PBEsol ΔSCF on r2SCAN+rVV10 geometries gives a C atom (in C5H3F6O2; bonded to H, O and 2 C) of reacted hexafluoroacetylacetone (enol) (turned into C5H3F6O2 (with H from the slab, on Si)) on (110) face of silicon whose topmost atoms each carry a single hydrogen atom (at a coverage of 0.80/nm²) (remark: not checked against measurements; other products may be lower) a C 1s core-level shift vs. gas-phase hexafluoroacetylacetone (reference C bonded to O and 2 C, 1.23, 1.43 and 1.54 Å from its non-H neighbours) of -2.41 eV.
r2SCAN ΔSCF predicts that an In atom (with a share of the trapped electrons; neighbours O at 2.15, 2.23, 2.26, 2.29 and 2.33 Å; nearest metal In at 3.05 Å; 2.22 Å from the defect) at an O vacancy holding one H (charge -1; as H on metal; the missing O was bonded to 4 In; nearest metals In at 1.9 Å, In at 2.2 Å, In at 2.4 Å, In at 2.4 Å and In at 3.4 Å) in amorphous In₂O₃ (a-In₂O₃) (remark: not checked against measurements; a learned potential made the glass; it may ionize in a larger cell; metals trap two of the electrons, and in HSE06 such forms are almost never as stable as charge +1; includes a lasting rearrangement of the glass; without the cell's charged background, about 0.2 eV higher per unit of positive charge) has an In 3d chemical shift in binding energy, referenced to the average of all In sites in the defect-free film of -0.66 eV.
RPBE on rescaled r2SCAN geometries gives a freestanding 1.94 nm thick membrane with (001) surface orientation, made of Al₃Zr (#139) (D0₂₃, 13 layers, double-sided Al termination with the cleavage plane 2.14 Å above the next Al/Zr layer, 300 K, conduction along [010]) (remark: not checked against measurements) a ballistic conductance per unit width G/W of 12.5 G₀/nm, a ballistic Landauer conductance per cross-sectional area G/A of 0.494 ×10¹⁵ S/m², a ballistic conductance per unit area relative to bulk of 1.16 and an electrical conductivity normalized to the bulk value for the same constant relaxation time of 1.05.
PBEsol ΔSCF on r2SCAN+rVV10 geometries predicts that an I atom (bonded to 2 Hf of the surface) of reacted SiI4 (split into I3Si (on Hf and O) and I (on Hf)) on HfO₂(1̄11) (monoclinic, clean surface) (at a coverage of 0.76/nm²) (remark: not checked against measurements; other products may be lower) has a ΔBE(I 3d5/2) vs. I bonded to Si in SiI₄(g) of -2.47 eV.
HSE predicts that a W-for-Hf substitution in HfZrO₄ (#7) (polar orthorhombic phase, Hf and Zr in alternate (001) planes, charge -2, spin 1, about C1 symmetry, nucleus: O with 2 Zr at 1.99 to 2.10 Å and 1 W at 2.07 Å, 2.07 Å from the atom with the most spin) (remark: this charge is never the stable one) has a principal component of A(¹⁷O) with the smallest absolute value of -2.47 MHz, an oxygen-17 hyperfine interaction tensor eigenvalue with the middle absolute value of 4.25 MHz, a principal component of A(¹⁷O) with the largest absolute value of -7.33 MHz and a core-polarization contribution to the ¹⁷O isotropic hyperfine coupling constant of 2.34 MHz.
HSE gives Zn on Ga's site next to Zn on Ga's site in beta-Ga2O3 (C2/m) (charge -1, spin 1/2, on the Ga site with 4 O at a mean 1.84 Å and the Ga site with 4 O at a mean 1.84 Å, about Cs symmetry, nucleus: Ga with 6 O at 1.93 to 2.08 Å, 1.97 Å from the atom with the most spin) (remark: the isotropic part lacks core polarization) an isotropic hf interaction constant a of ⁶⁹Ga of -67.0 MHz and an axial hyperfine coupling constant b of ⁶⁹Ga (with A∥ = a + 2b) of 0.56 MHz.
r²SCAN gives cleavage along the (210) plane of ZrC (#225) (separated between two adjacent mixed Zr–C layers, originally 1.05 Å apart) a traction at a rigid opening displacement of 0.15 Å of 19.9 GPa, a traction at a rigid opening displacement of 0.3 Å of 30.8 GPa, a traction at a rigid opening displacement of 0.45 Å of 35.9 GPa, a traction at a rigid opening displacement of 0.6 Å of 37.2 GPa, a traction at a rigid opening displacement of 0.8 Å of 35.5 GPa and a traction at a rigid opening displacement of 1.05 Å of 30.7 GPa.
r²SCAN predicts that a Rh interstitial defect in 4H-SiC (4H polytype, charge +3, atom: Rh with 6 C at 2.16 to 2.20 Å and 6 Si at 2.18 to 2.67 Å, part of the defect) has a ground-state partial charge on rhodium from Bader analysis of 0.06 e.
r2SCAN+rVV10 predicts that the etch step (*NH)(*O)2SiF + HF(g) + NH3(g) → (*O)2SiF2···*NH2 + NH3(g) (HF adding across the Si-N back bond, with NH3 as the proton's relay; NH in place of one of the site's O neighbours) on α-cristobalite SiO₂(101) with 4.9 single Si-OH groups per nm² (1.63 nm² supercell) (remark: the saddle covers only a later part of the step) has a zero-point correction to the activation barrier from the adsorbed state of -0.05 eV and a ZPE correction to the transition-state energy (vs. separated reactants) of 0.17 eV.
rev-vdW-DF2 gives MoCl₅ on Cl/Mo(321) at an Cl precoverage of 7.2 atoms/nm² (supercell area of 1.11 nm²) (remark: this method missed its lab check on clean surfaces; the layer rearranges into a higher form than its reference, and a lower one may exist; an adsorbed state may be short-lived; it may split as it lands) a change in adsorption energy relative to the clean surface (positive = weaker binding) of 4.09 eV.
rev-vdW-DF2 predicts that an ordered monolayer of the phosphonic acid C4H11O3P (R-PO(OH)2 → RPO3H* + ½ H2, R = butyl) on bare Nb(110) surface (1-molecule cell, 4.34 molecules/nm²) has a count of tail torsion angles in the gauche state of 0 per cell, an average number of bonds between adsorbate and surface, N_b of 4 per molecule and an average O–Nb bond length (molecule–surface) of 2.32 Å.
GGA-PBEsol gives a single Zr adatom at a type-A step edge (square microfacet) of Cu(111) (remark: the adatom is metastable, as it's lower once it enters or rearranges the surface) an energy change on moving from the terrace to the foot of the step of -1.139 eV.
rev-vdW-DF2 predicts that an ordered monolayer of the phosphonic acid C6H7O3P (R-PO(OH)2 → RPO3H* + ½ H2, R = phenyl) on pristine ZrN(100) (2-molecule cell, 4.77 molecules/nm²) (remark: this kind of calculation missed its lab check; such tilts were far too large) has a mean θ_tilt (tail axis to surface normal) of 28 deg.
r2SCAN on HSE06 geometries gives Hf on Al's site next to Hf on Al's site in alpha-Al2O3 (R-3c) (charge 0, spin 1, about Ci symmetry, nucleus: Al with 6 O at 1.77 to 2.03 Å, 3.32 Å from the atom with the most spin, mean of 2 alike) (remark: the ground state is unsure) a ²⁷Al C_Q of -7.71 MHz and a site spin magnetisation (Voronoi-cell integration) of 0.006 electrons.
LAK with a full core hole on r2SCAN geometries predicts that an O atom (neighbours Ga at 1.82 Å (which has 4 O), Ga at 1.94 Å (4 O), Ga at 1.95 Å (4 O); 1.69 Å from the defect) at an O vacancy (charge +2; the missing O was bonded to 2 Ga and 1 Zn; nearest metals Ga at 1.9 Å, Ga at 2.1 Å, Zn at 2.5 Å, Ga at 3.4 Å and Ga at 3.5 Å) in amorphous ternary oxide containing gallium and zinc in a mole ratio of 2 to 1 (broadening width 1 eV, energies corrected to reproduce the experimental peak in ZnO) (remark: not checked against measurements; a learned potential made the glass) has an O K-edge absorption intensity at the top of peak 1 of 3 (as a cross section) of 1.61 Mb, an oxygen K-edge photoabsorption cross section at peak 2 of 3 of 0.80 Mb and an absolute height of the 3rd of 3 oxygen K-edge absorption peaks of 0.50 Mb.
RPBE on r2SCAN geometries gives the recoil ejection of Si from the surface of reconstructed β-Si₃N₄(0001) surface, free of adsorbates (Si recoil at polar 50° from the outward normal, random open azimuth, Si 0.66 Å below the topmost atom with 3 bonds to surface N atoms, 1.50 nm² slab cell, 0 K) (remark: not checked against measurements) a neutral Si removal energy at frozen geometry of 12.21 eV.
r2SCAN ΔSCF on r2SCAN+rVV10 geometries predicts that a surface Co atom (bonded to 9 Co, and to 2 C and Ru of the adsorbate; 0.3 Å above the adsorbate-free surface's top heavy atom) beside intact adsorbed RuCp2 on clean Co(0001) surface (at a coverage of 1.19/nm²) (remark: its lab check passed, but had no case like this; partly dissociated, with a bond stretched by over 18%; at best metastable, as a reacted form is lower; about the mean of a spin-split line) has a Co 2p3/2 binding energy shift relative to the substrate peak of -0.03 eV, an initial-state component of the Co 2p3/2 binding energy shift with respect to the substrate line of 0.03 eV and a final-state (screening) contribution to the Co 2p3/2 binding energy shift from the substrate line of -0.06 eV.
r²SCAN gives an O atom (bonded to 2 In and 2 Zn; 3.38 Å from the defect) at an O vacancy holding one H (charge -1; as H on metal; the missing O was bonded to 1 In, 1 Ga and 2 Zn; nearest metals Ga at 1.7 Å, Zn at 1.9 Å, In at 2.1 Å, Zn at 2.2 Å and Zn at 3.4 Å) in amorphous InGaZnO₄ quenched at 270 K/ps (remark: such values missed their lab check; a learned potential made the glass; metals trap two of the electrons, and in HSE06 such forms are almost never as stable as charge +1) a ¹⁷O QCC (C_Q) of 2.10 MHz and an asymmetry parameter η of the electric field gradient tensor of 0.47.
RPBE//rev-vdW-DF2 gives the cleavage of Si₂H₆* into SiH₃SiH₂* and H* on the (100) face of Co/Si-terminated CoSi predosed with 2.6 acac per square nanometre (1.56 nm² cell, acac: acetylacetonate) (remark: the surface itself rearranges; the layer rearranges into a higher form than its reference, and a lower one may exist; it may split as it lands; the reactant is unbound in this method, so this means little) an energy barrier for the surface reaction from the adsorbed initial state of 0.10 eV.
r²SCAN predicts that a Mo-for-W substitution next to a H interstitial defect in 2H-WS₂ (#194) (2H polytype, at the measured lattice, charge +1, Cs symmetry, local vibrational mode: the 5th highest of 5, mostly of atoms other than the defect's H, in a phonon gap) has a fraction of the mode's kinetic energy on a nearby Mo atom of 0.19, a largest single-atom fractional contribution to the mode kinetic energy among the 3 W neighbors 1.85 Å away from the H of the defect of 0.14, a squared amplitude of the normalized mass-weighted eigenvector on a W atom 1.85 Å from the defect H, 2nd largest of 3 such values of 0.10, a kinetic energy fraction of the mode localised on the 3rd largest contributor of the 3 W neighbours at 1.85 Å from the defect H of 0.10, a mode kinetic energy fraction on the larger contributor of 2 nearby W atoms of 0.08 and a fractional contribution of a nearby tungsten atom to the kinetic energy of the mode (lesser of 2 such contributions) of 0.07.
optB88-vdW//rev-vdW-DF2 gives the reaction Rh(hfac)(CO)₂* → Rh(hfac)(CO)* + CO* on Rh(211) precovered with 10.1 H per nm² (1.78 nm² cell, hfac: hexafluoroacetylacetonate) (remark: the same calculation in rev-vdW-DF2 missed its lab check on clean surfaces' barriers) an energy barrier for the surface reaction from the adsorbed initial state of 0.06 eV and an energy of the activated complex relative to the reactant in the gas phase of -2.71 eV.
HSE gives an O vacancy near the interface in HfO₂/SiO₂/Si(001) (interface 3 (2nd SiO₂/HfO₂) + 1.8 Å into a-HfO₂, site with 3 bonded Hf) (remark: one site in one model; shallow levels aren't counted; a lower structure may be missing) a stable charge state at the Si VBM of 2 e and a stable charge q with the Fermi energy at the bottom of the Si conduction band of 1 e.
HSE06 on r2SCAN geometries gives an O atom (bonded to 1 In and 2 Ga at 1.83 to 2.11 Å) in amorphous InGaZnO_x (In/Ga/Zn molar ratio 3/2/1) (pristine, quenched model 8) (remark: such values missed their lab check; a learned potential made the glass) a ¹⁷O QCC (C_Q) of 5.59 MHz.
r²SCAN predicts that NbC (#225) (under uniaxial tension along [110], all other stress components relaxed) (remark: past the first instability in r2SCAN) has a true tensile stress at 10% strain of 37.2 GPa, a true tensile stress at 12.5% strain of 42.7 GPa, a true tensile stress at 15% strain of 46.3 GPa, a true tensile stress at 17.5% strain of 48.1 GPa, a true tensile stress at 20% strain of 49.2 GPa and a true tensile stress at 22.5% strain of 50.4 GPa.